DFT results

amorphous SiO2 with 4.1 OH per nm², reaction O-H* + RuCp2 → O-Ru(C5H5)* + CpH (RuCp2 = bis(cyclopentadienyl)ruthenium) at a full inhibitor layer of acetic acid (bound by AcOH + OH* → C2H3O2* + H2O; 3.4 per nm²), 1.45 nm² cell by r²SCAN+rVV10 (remark: an unconfirmed saddle; one patch of a glass that a learned potential made; the slab has a lower form) → Bader charge of the reacting O atom at the transition state -1.48 e, Bader charge of the reacting H atom at the transition state 0.49 e, Bader charge of the reacting Ru atom at the transition state 0.87 e, Bader charge of the reacting C atom at the transition state -0.21 e